DFT results

With r²SCAN molecular dynamics, we obtain for the recoil ejection of Cl from the surface of initially bare α-Al2O3(0001), then modified (added HCl: 0.7 per nm²) (kick along the outward normal to the Cl atom, which has 1 Cl-Al bond to the surface and is outermost, 1.37 nm² cell at 0 K, one trajectory after a recoil of 6.718 eV) a peak restoring force on Cl of 2.68 eV/Å, a Cl rise at F_max of 0.68 Å, a polar emission angle as the Cl comes clear of the surface of 2 degrees, an E_kin,∥(Cl) on clearing the surface of 0.00 eV, a slab kinetic energy as the Cl atom clears the surface of 0.25 eV and a maximum atomic displacement in the slab as the Cl atom clears the surface of 0.41 Å.